Calculated properties

| Compound | Space group | Case | Method | Result |
|---|---|---|---|---|
| CoFeZr4 | I422, tetragonal | - | r2SCAN | modulus of rigidity (G) 31 GPa; E-modulus 85 GPa |
| Cu7In9S16 | I-4, tetragonal | no spin | r2SCANh | computed E_g^dir 1.07 eV; volumetric mass density 4.66 g/cm^3 |
| Ag3AuS2 | R-3m, rhombohedral | - | G0W0 from r2SCAN (with r2SCAN's spin-orbit coupling added) | computed minimum direct band gap (G0W0+SOC) 3.00 eV; computed G₀W₀+SOC gap difference E_g(direct) − E_g(fundamental) 0.00 eV |
| MgFe2O4 (magnesium ferrite) | Fd-3m, cubic | - | r2SCAN | computed bandgap 1.45 eV |
| Mg2CdSe3 | Cmc21 | - | DD-RSH-CAM with spin-orbit coupling | computed excess of the smallest direct bandgap over the fundamental bandgap at the DD-RSH-CAM level 0.00 eV |
| CoIn8(11-20) | P-62m, hexagonal | - | r2SCAN | surface energy per unit area 0.58 J m⁻² |
| GaMnRh2 | Fm-3m, cubic | - | r2SCAN | maximum atomic magnetic moment μ_max 3.86 μB; saturation magnetisation μ_0M_s 0.00 T; magnitude of the spin polarisation of the Fermi-level density of states 0.00 %; FM stabilisation energy against the most favourable competing order -31 meV per magnetic atom |
| CuNd2O6Sn | P2_1/m, monoclinic | - | r2SCAN | average volume per atom 12.7 Å3/atom |